First-principles data

We ran LDA on TaWV2S8 (space group Pmm2) (+0.8% biaxial strain in the (010) plane) and found that its calculated band gap is 0.0 eV. When MgSc2O4 (space group Fd-3m) is calculated with BLYP, the calculated band gap is 3.9 eV. When Cd3Sn3BiAs2Sb3 (space group Cm) is calculated with PBEsol, the calculated band gap is 0.0 eV. We ran HSE06 on TaHfSi (space group Fmmm) and found that its calculated band gap is 0.0 eV.